Crystal; Theory; Remark; Result
P-6m2 WC(11-20) on P63/mmc C(0001); r2SCAN+rVV10; -; "work of separation per unit area 0.58 J m-2; minimum distance across the interface d_min 2.61 Å; contact potential difference Φ(film) − Φ(substrate) 0.46 eV"
Fm-3m HfN (100)/Ia-3 La2O3 (110) interface; r2SCAN+rVV10; this method failed a lab check: work of separation; work of separation per unit area 1.37 J m-2
I4/mmm SrO2(001) on Pm-3m SrTiO3(100); r2SCAN+rVV10; -; "work of separation per unit area 0.60 J m-2; minimum distance across the interface d_min 2.46 Å; interface dipole -0.45 eV"
I-42d CdSiAs2(110) on I-42d CdGeAs2(110), fit 3; r2SCAN+rVV10; -; "work of separation per unit interface area 0.97 J m-2; closest atomic contact across the interface 2.35 Å; interface dipole -0.02 eV"